Computed values

Compound	Method	Enthalpy of formation [eV per atom]
antiperovskite TlNd3N	r2SCAN meta-GGA	-0.98